Compound  Space group  System  Method  Result
tetragonal Mg2Rh2Al intermetallic  P4/mbm  -  DFT (r2SCAN)  density of states within about 0.4 eV of the Fermi energy 0.248 states/eV per atom
hexagonal BaRh6Ge4 (barium rhodium germanide)  P-6m2  Rh(Ge)⁰ (9-fold site), 33-atom simulation cell  hybrid DFT (HSE06)  density of states within about 0.4 eV of the Fermi energy 0.464 states/eV per atom
hexagonal Sr8Cu7Pd intermetallic  P-6m2  widely separated impurity pair  DFT (r2SCAN)  density of states within about 0.4 eV of the Fermi energy 0.568 states/eV per atom
trigonal MnCo2Fe3 intermetallic  P-3m1  -  DFT (PBEsol)  density of states within about 0.4 eV of the Fermi energy 1.111 states/eV per atom; spin polarisation near the Fermi level 7.98 %; largest single-site spin moment (m_max) 2.545 μ_B; magneto-crystalline anisotropy energy per atom (positive values indicate an easy axis) -0.011 meV/atom; MAE density (easy axis if positive) -0.157 MJ/m³; orbital magnetic moment μL of the most magnetic species 0.050 μ_B
cubic ScPdNi4 intermetallic  F-43m  Zr(Sc), 1 out of 4  optPBE-vdW  density of states within about 0.4 eV of the Fermi energy 1.294 states/eV per atom
cubic MgHfRhGa intermetallic  F-43m  -  hybrid DFT (HSE06)  density of states within about 0.4 eV of the Fermi energy 0.370 states/eV per atom
tetragonal BaMg4Ge3 (barium magnesium germanide)  P4/mmm  v(Ge)⁰ (5-fold site), 32-atom simulation cell  optB86b-vdW  density of states within about 0.4 eV of the Fermi energy 0.202 states/eV per atom
monoclinic ZrCu7Al5 intermetallic  Cm  Zn(Al) (next to 5 Al, 8 Cu and 1 Zr), 1 out of 10  hybrid DFT (HSE06)  density of states within about 0.4 eV of the Fermi energy 0.246 states/eV per atom